r2SCAN run on MgNiIn2 in Cmcm finished: magnetic moment = 0.00 Bohr magnetons per atom
r2SCAN+U+rVV10 run on CaMn2O4 in I41/a finished: magnetic moment = 0.00 Bohr magnetons per atom
r2SCAN run on Ca3C4N2 in P1 finished: magnetic moment = 0.00 Bohr magnetons per atom
r2SCAN run on Ti3AuN in Pm-3m finished: magnetic moment = 0.23 Bohr magnetons per atom
r2SCAN+rVV10 run on LuZnScTe4 in Imma finished: magnetic moment = 0.00 Bohr magnetons per atom
r2SCAN run on Ca2CoGaO5 in C2 finished: magnetic moment = 0.22 Bohr magnetons per atom
HSE06 run on Ag2SrSiS4 in I-42m finished: magnetic moment = 0.00 Bohr magnetons per atom
r2SCAN+U run on FeV2O6 in C2/m (remark: the magnetic order is undecided) finished: magnetic moment = 0.00 Bohr magnetons per atom
r2SCAN+rVV10 run on TiMnIrPt in F-43m finished: magnetic moment = 1.26 Bohr magnetons per atom
PBE run on CsCl-type RbF finished: magnetic moment = 0.00 Bohr magnetons per atom
PBE run on K2Ga3 in I4/mmm finished: magnetic moment = 0.00 Bohr magnetons per atom
PBE0 run on HeSiO2 in Ima2 finished: magnetic moment = 0.00 Bohr magnetons per atom